Computed values

PBEsol on r2SCAN geometries gives the point defect In_Pt in platinum dialuminide (PtAl2) (Fm-3m) (chemical potentials bounded by the elemental phases or spontaneous vacancy formation, competing compounds not considered) (remark: not checked against measurements) a heat of solution of bulk indium at the Pt-rich limit of 3.04 eV and a heat of solution of bulk indium at the Al-rich limit of 0.44 eV. rev-vdW-DF2 predicts that an ordered monolayer of the thiol C8H18S (R-SH → RS* + H*, R = octyl, H* on a surface anion) on unmodified RuO2 (110) surface (coverage 3.4 molecules nm⁻², 2 per surface cell) (remark: this kind of calculation missed its lab check; r2SCAN+rVV10's magnetism here may be an artefact; without spin, though the layer may be magnetic) has an adlayer thickness from the outermost atom of the uncoated surface to that of the adsorbates, disregarding hydrogen of 7.4 Å.